DFT results

With scalar-relativistic Hartree-Fock, we obtain for a pair of neutral Li and O atoms in vacuum (lowest electronic state found, head-on collision, vs. center-of-mass energy) (remark: not checked against measurements) a classical turning point at 1 eV of 1.178 Å, a classical turning point at 3 eV of 1.087 Å, a classical turning point at 10 eV of 0.921 Å, a classical turning point at 30 eV of 0.689 Å, a classical turning point at 100 eV of 0.4336 Å and a classical turning point at 300 eV of 0.2833 Å. With scalar-relativistic LDA, we obtain for a pair of neutral Ag and Pb atoms in vacuum (lowest electronic state found, head-on collision, vs. center-of-mass energy) (remark: not checked against measurements) a classical turning point at 300 eV of 1.017 Å, a classical turning point at 1000 eV of 0.762 Å and a classical turning point at 3000 eV of 0.560 Å. Calculations on a pair of neutral S and Ge atoms in vacuum (lowest electronic state found, head-on collision, vs. center-of-mass energy) with scalar-relativistic CCSD(T) (remark: not checked against measurements) yield a classical turning point at 1000 eV of 0.502 Å and a classical turning point at 3000 eV of 0.3318 Å. With scalar-relativistic MP2, we obtain for a pair of neutral Na and Cd atoms in vacuum (lowest electronic state found, head-on collision, vs. center-of-mass energy) (remark: not checked against measurements) a classical turning point at 1 eV of 2.288 Å, a classical turning point at 3 eV of 1.938 Å, a classical turning point at 10 eV of 1.563 Å, a classical turning point at 30 eV of 1.271 Å, a classical turning point at 100 eV of 0.992 Å and a classical turning point at 300 eV of 0.736 Å. With scalar-relativistic Hartree-Fock, we obtain for a pair of neutral Rb and Cd atoms in vacuum (lowest electronic state found, head-on collision, vs. center-of-mass energy) (remark: not checked against measurements) a classical turning point at 1000 eV of 0.679 Å and a classical turning point at 3000 eV of 0.4775 Å. Calculations on a pair of neutral Mo and Hg atoms in vacuum (lowest electronic state found, head-on collision, vs. center-of-mass energy) with scalar-relativistic r2SCAN (remark: not checked against measurements) yield a classical turning point at 1 eV of 2.303 Å, a classical turning point at 3 eV of 2.105 Å, a classical turning point at 10 eV of 1.831 Å, a classical turning point at 30 eV of 1.544 Å, a classical turning point at 100 eV of 1.233 Å and a classical turning point at 300 eV of 0.980 Å. With scalar-relativistic Hartree-Fock, we obtain for an isolated pair of neutral Ba and Os atoms (lowest electronic state found, head-on collision, by centre-of-mass energy) (remark: not checked against measurements; lacks spin-orbit coupling, which matters here) a classical turning point at 3 eV of 2.088 Å, a classical turning point at 10 eV of 1.788 Å, a classical turning point at 30 eV of 1.540 Å and a classical turning point at 100 eV of 1.269 Å. Calculations on a pair of neutral I and Lu atoms in vacuum (lowest electronic state found, head-on collision, vs. center-of-mass energy) with scalar-relativistic PBE0 (remark: not checked against measurements) yield a classical turning point at 1000 eV of 0.740 Å and a classical turning point at 3000 eV of 0.546 Å. Calculations on a pair of neutral Sr and W atoms in vacuum (lowest electronic state found, head-on collision, vs. center-of-mass energy) with scalar-relativistic ωB97M-V (remark: not checked against measurements) yield a classical turning point at 300 eV of 0.941 Å, a classical turning point at 1000 eV of 0.695 Å and a classical turning point at 3000 eV of 0.513 Å. Calculations on a pair of neutral Y and Re atoms in vacuum (lowest electronic state found, head-on collision, vs. center-of-mass energy) with scalar-relativistic CCSD(T) (remark: not checked against measurements; lacks spin-orbit coupling, which matters here) yield a classical turning point at 3 eV of 1.771 Å, a classical turning point at 10 eV of 1.603 Å, a classical turning point at 30 eV of 1.408 Å and a classical turning point at 100 eV of 1.167 Å. With scalar-relativistic r2SCAN, we obtain for an isolated pair of neutral Ne and Pt atoms (lowest electronic state found, head-on collision, by centre-of-mass energy) (remark: not checked against measurements) a classical turning point at 300 eV of 0.740 Å, a classical turning point at 1000 eV of 0.524 Å and a classical turning point at 3000 eV of 0.3585 Å. Calculations on a pair of neutral Fe and Sb atoms in vacuum (lowest electronic state found, head-on collision, vs. center-of-mass energy) with scalar-relativistic CCSD(T) (remark: not checked against measurements) yield a classical turning point at 1 eV of 1.968 Å, a classical turning point at 3 eV of 1.839 Å, a classical turning point at 10 eV of 1.626 Å and a classical turning point at 300 eV of 0.860 Å.